Hf₂AlN in R-3m by HSE → DOS near E_F (about ±0.2 eV) 0.285 states/eV per atom, mean magnitude of the group velocity on the Fermi surface 6.123 10⁵ m/s
Sb₂S₃ in P2₁/m, 2D sheet, thickness of 2 layers by HSE06+D3(BJ) → calculated bandgap energy 1.57 eV [lab value: bulk Sb2S3 (stibnite, Pnma): band gap 1.72 eV]